When one Ga atom on free-standing monolayer 1H-WS2 with two S vacancies, one in each face and as close as they can be is calculated with rev-vdW-DF2 on r2SCAN+rVV10 geometries (remark: not checked against measurements), the activation energy for penetration of the sheet from the site where it lands is 3.88 eV.
We ran rev-vdW-DF2 on r2SCAN+rVV10 geometries on Ca (single atom) / free-standing pristine 1L 1T-SnS₂ (remark: not checked against measurements; a trap on the path costs more to leave) and found that its activation energy for penetration of the sheet from the site where it lands is 1.87 eV.
We ran r2SCAN+rVV10 on one Ca atom on free-standing monolayer 1H-MoSe2 with one Se vacancy in the upper face (remark: not checked against measurements; assumes that the spin changes freely) and found that its energy barrier for penetration through the sheet from above, measured from the landing site is 5.66 eV and its ΔE‡ for upward passage through the sheet, relative to the landing site on the lower face is 4.11 eV.
When single K atom on free-standing graphene with a six-atom vacancy (one ring removed) whose 6 edge atoms are each terminated by one F is calculated with rev-vdW-DF2 on r2SCAN+rVV10 geometries (remark: not checked against measurements), the activation energy for penetration of the sheet from the site where it lands is 1.85 eV.